DFT results

Zr2Sn3S3Se7 (Cm), neutral S vacancy (next to 1 Sn and 2 Zr), 30-atom cell, from the pure elements by HSE06+D3(BJ) (remark: doubtful: it includes the strain energy of another functional's geometry) => defect formation energy 2.77 eV
BeO (P63/m), neutral He interstitial, 36-atom cell, Be-rich by PET-OMat-S (machine-learned potential) => defect formation energy 0.26 eV
InAu2Sr (P63/mmc), neutral H in an interstitial position, 32-atom cell, from the pure elements by BEEF-vdW (remark: doubtful: it includes the strain energy of another functional's geometry) => defect formation energy 0.27 eV
Au2InSb (P-6m2), neutral antisite Au on the In sublattice, 32-atom cell, from the pure elements by r2SCAN meta-GGA (remark: doubtful) => defect formation energy 0.73 eV